HSE06 gives neutral interstitial nitrogen (N_i) in Ca2Mg3Zn (P6_3/mmc) (calculated in a cell of 36 atoms) a near-Fermi-level density of states (DOS, window half-width ≈ 0.4 eV) of 0.467 states/eV per atom.